Simulation summary

Q: What does r²SCAN give for InZnPtBa (space group R3m, No. 160)?
A: The density of states within about 0.2 eV of the Fermi level is 0.433 states/eV per atom and the mean Fermi velocity is 5.203 10⁵ m/s.